First-principles data

[ωB97M-V//ωB97X-D3(BJ)] gas-phase electron-impact dissociative ionization Ag(CO) + e⁻ → CO⁺ + Ag + 2e⁻ (remark: not checked against measurements): minimum energy thermochemically required for the reaction at 0 K = 14.24 eV
[harmonic transition-state theory on rev-vdW-DF2] reaction tmm* + O* → CH2C(CH)CH2* + OH* on Ru(10-15), tmm: trimethylenemethane (remark: this method missed its lab check on barriers): log10 k_fwd (s⁻¹ per site, unit coverages) at 200 °C = -2.4, log10 k_fwd (s⁻¹ per site, unit coverages) at 300 °C = 0.3, log10 k_fwd (s⁻¹ per site, unit coverages) at 400 °C = 2.3, log10 kb (s⁻¹ per site, unit coverages) at 300 °C = -0.1
[HSE06] alpha-Al2O3 [R-3c], Mg on Al's site, charge 0, spin 1/2, about C1 symmetry, nucleus: O with 3 Al at 1.81 to 1.93 Å and 1 Mg at 1.94 Å, 2.95 Å from the atom with the most spin: ¹⁷O isotropic hyperfine coupling constant = -1.29 MHz, anisotropic ¹⁷O hyperfine coupling constant b (A∥ = a + 2b) = -3.66 MHz, eQV_zz/h at the ¹⁷O nucleus = 2.52 MHz, electric field gradient asymmetry parameter = 0.36, Voronoi atomic spin population ρ = 0.019 electrons, Np↑ − Np↓ in the atom's PAW sphere = 0.017 electrons
[PBEsol] single layer of Ga2Se3 adopting an α-In2Se3-type lattice, -2% equibiaxial strain, uniform 180° polarization switching, no cell relaxation (remark: not checked against measurements; the gap closes away from the polar form, so it's sensitive to the k-mesh): switching barrier = 87.14 meV per 5-atom cell